Simulation summary

Calculations on the (0001) molybdenum(IV) telluride surface (space group P6_3/mmc) (2H polytype, 28.4 Å slab, relaxed in the 1×1 cell, cut between atomic planes 3.52 Å apart, with Te outermost on both sides, for the outermost Te atom) with r2SCAN+rVV10 yield an atomic displacement along the outward surface normal from the bulk-truncated position of 0.01 Å, a lateral displacement relative to the bulk-terminated position of 0.00 Å, a Bader effective charge Q of -0.32 e and a shortest tellurium-molybdenum distance of 2.722 Å.
Calculations on the (100) surface of CoSi (space group P213) (B20 structure, 17.5 Å slab, relaxed in the 1×1 cell, cut between atomic planes 1.28 Å apart, with Co and Si outermost on both sides, for the Si atom 0.60 Å below the outermost atom) with r2SCAN (remark: r2SCAN probably overstates the clean faces' magnetism) yield an atomic displacement along the outward surface normal from the bulk-truncated position of 0.21 Å, a lateral displacement relative to the bulk-terminated position of 0.07 Å, a Bader effective charge Q of 0.46 e, a shortest silicon-cobalt distance of 2.264 Å and a local magnetic moment of 0.01 μ_B.
Calculations on a kink in a step parallel to the [-111] direction on the (211) facet of molybdenum (space group Im-3m) (stepped and kinked (15 7 10) surface, not reconstructed, inter-kink distance = 8.1 Å, terrace width = 11.6 Å, at the Mo site coordinated by 11 atoms within 3.25 Å) with PBEsol yield an outward displacement from the bulk position normal to the vicinal surface of -0.03 Å, a mean signed deviation of bond lengths from their bulk values of -1.2 % and a centroid of the occupied d-projected DOS with respect to EF of -2.56 eV.
Calculations on a kink in the step along [010] on the (100) surface of TiN (space group Fm-3m) (unreconstructed, from the vicinal (13 -1 3) surface with kinks 6.3 Å apart and terraces 9.1 Å wide, the sort of kink that has 0.5 fewer N atoms than the crystal and its terraces would have, mean over the N atoms with 5 neighbours within 2.53 Å) with PBEsol yield an outward displacement from the bulk position normal to the vicinal surface of 0.04 Å and a mean signed deviation of bond lengths from their bulk values of -0.4 %.
Calculations on the loosely packed step along the [11-2] direction on the (111) facet of nickel disilicide (fluorite structure, unreconstructed, Si-Ni-Si trilayer-terminated terraces, stoichiometric single-layer step, vicinal (597) surface, terrace width 13.3 Å, most stable edge termination in PBEsol at mid-range chemical potentials, lowest-coordinated atom 5-fold Si, for the 6-fold coordinated Ni atom (cutoff 2.80 Å)) with PBEsol yield an outward displacement from the bulk position normal to the vicinal surface of -0.14 Å, a mean signed deviation of bond lengths from their bulk values of -2.0 % and a centroid of the occupied d-projected DOS with respect to EF of -2.93 eV.
With r2SCAN, we obtain for the (001) barium metatitanate surface (space group P4mm) (tetragonal perovskite structure, 16.5 Å slab, relaxed in the 1×1 cell, cut between atomic planes 1.97 Å apart, with O outermost on one side and Ba on the other, on the side cut with Ba outermost, for the Ba atom 0.03 Å below the outermost atom) (remark: in r2SCAN the structure is unstable, or nearly so, even before it's strained; may depend on the slab's thickness) an atomic displacement along the outward surface normal from the bulk-truncated position of -0.22 Å, a lateral displacement relative to the bulk-terminated position of 0.00 Å, a Bader effective charge Q of 1.52 e and a shortest barium-oxygen distance of 2.753 Å.
Calculations on the (111) gallium monophosphide surface (space group F-43m) (topmost Ga atom on the Ga-terminated side of a relaxed 18.9 Å thick (1×1) slab, other side P-terminated, cleaved between planes 2.36 Å apart) with r2SCAN (remark: may depend on the slab's thickness) yield an atomic displacement along the outward surface normal from the bulk-truncated position of -0.04 Å, a lateral displacement relative to the bulk-terminated position of 0.00 Å, a Bader effective charge Q of 0.66 e, a shortest gallium-phosphorus distance of 2.335 Å and a local magnetic moment of 0.15 μ_B.
Calculations on the (001) titanium monosilicide surface (space group Pnma) (FeB prototype with b < c < a, 20.0 Å slab terminated by titanium on both faces, relaxed in 1×1, cleavage between layers 1.28 Å apart, Si at 0.92 Å depth from the outermost atom) with r2SCAN yield an atomic displacement along the outward surface normal from the bulk-truncated position of 0.15 Å, a lateral displacement relative to the bulk-terminated position of 0.04 Å, a Bader effective charge Q of -0.98 e and a nearest-neighbor Si-Si distance of 2.462 Å.
Calculations on the (110) vanadium(III) nitride surface (space group Fm-3m) (V atom 0.25 Å beneath the outermost atom of a relaxed 1×1 slab, V–N-terminated on both sides, thickness 15.9 Å, interlayer spacing 1.45 Å at the cleavage plane) with r2SCAN (remark: a lower magnetic state may have been missed; in r2SCAN the structure is unstable, or nearly so, even before it's strained; may depend on the slab's thickness; r2SCAN probably overstates the clean faces' magnetism) yield an atomic displacement along the outward surface normal from the bulk-truncated position of -0.12 Å, a lateral displacement relative to the bulk-terminated position of 0.03 Å, a Bader effective charge Q of 1.48 e, a shortest vanadium-nitrogen distance of 1.922 Å and a local magnetic moment of 1.03 μ_B.
Calculations on the (311) carbon surface (space group Fd-3m) (18.2 Å thick slab, relaxed (1×1) surface cell, cleaved between planes 0.80 Å apart, topmost C atom) with r2SCAN yield an atomic displacement along the outward surface normal from the bulk-truncated position of -0.11 Å, a lateral displacement relative to the bulk-terminated position of 0.11 Å, a Bader effective charge Q of 0.00 e and a nearest-neighbor C-C distance of 1.341 Å.
Calculations on the B step edge (close-packed, triangular microfacet) on the (111) face of nickel (space group Fm-3m) (vicinal (553), 9.2 Å terraces, step height 1 ML, no reconstruction, Ni site with CN = 11 for r_cut = 2.94 Å) with PBEsol yield an outward displacement from the bulk position normal to the vicinal surface of 0.04 Å, a mean signed deviation of bond lengths from their bulk values of -0.1 %, a centroid of the occupied d-projected DOS with respect to EF of -2.02 eV and a local magnetic moment of 0.63 μ_B.
Calculations on the (10-11) cobalt metal surface (space group P6_3/mmc) (Co atom 1.83 Å beneath the top atom of a relaxed 1×1 slab, 16.9 Å thick, cleaved across a 1.56 Å interlayer gap) with PBEsol yield an atomic displacement along the outward surface normal from the bulk-truncated position of 0.00 Å, a lateral displacement relative to the bulk-terminated position of 0.00 Å, a Bader effective charge Q of 0.00 e, a nearest-neighbor Co-Co distance of 2.42 Å and a local magnetic moment of 1.64 μ_B.